Computed values

compound  system  method  average electron effective mass [m_0]
rhombohedral molybdenum disulfide  2D form, layer count 3  DFT-LDA  0.75